First-principles data

- trigonal dimagnesium carbide (Mg2C) in P-3m1: rev-vdW-DF2 density of states within about 0.4 eV of the Fermi energy 0.315 states/eV per atom
- tetragonal Zr3Pd2Zn intermetallic in P4mm, indium-for-palladium substitution (13-fold site), 1 in 8: DFT (LDA) density of states within about 0.4 eV of the Fermi energy 0.744 states/eV per atom
- monoclinic LuPd2Au2 intermetallic in C2/m: BEEF-vdW density of states within about 0.4 eV of the Fermi energy 0.446 states/eV per atom
- CaFe4Sb12 in Im-3: r2SCAN+rVV10 density of states within about 0.4 eV of the Fermi energy 0.394 states/eV per atom, electron spin polarization in an energy window around E_F -80.64 %, highest spin magnetic moment among all atomic sites 0.878 μ_B